We ran r²SCAN+D3(BJ) on a 2D form of SnNi2Te2 (bilayer, one layer rotated by 180°, Te directly above Sn) and found that its workfunction is 5.01 eV.
We ran DFT (LDA) on a 2D form of Ta2CSeTe (remark: doubtful) and found that its workfunction is 5.26 eV.
We ran r²SCAN+D4 on a sheet of In2O (remark: doubtful) and found that its workfunction is 4.16 eV.
We ran DFT-HSE06 on a sheet of CoSe (two layers, turned 180°, Se over Se) and found that its workfunction is 4.59 eV.
When a 2D form of ZnPbSe2 (two monolayers in the same orientation, selenium above selenium) is calculated with r²SCAN+rVV10 (remark: doubtful), the workfunction is 2.60 eV.
We ran DFT (LDA) on a sheet of Mn2Ga2Se5 (two layers, parallel, Se over Se) and found that its workfunction is 4.09 eV.
We ran DFT (LDA) on a sheet of TaSe2 (two layers, parallel, Se over Se) and found that its workfunction is 4.98 eV.
We ran BEEF-vdW on a 2D form of SnZnO3 (remark: doubtful) and found that its workfunction is 5.70 eV.